Calculations on a neutral vacant Ge site (site 3 of 3) in ordered Ge0.75Si0.25 (P21/m) (32-atom simulation cell, Ge-rich chemical potentials) with DFT (LDA) (remark: doubtful: it includes the strain energy of another functional's geometry) yield a defect formation enthalpy ΔH_f of 2.32 eV.
Calculations on substitutional In on the Ga site in GaMn3 (P21/m) (1 out of 8) with DFT-PBEsol (remark: doubtful) yield an a of 5.082 Å, a unit cell dimension b of 4.158 Å, a lattice constant c of 5.086 Å, an average distance from the dopant site to its 12 nearest neighbors of 2.653 Å and a volume change per atom of 2.285 %.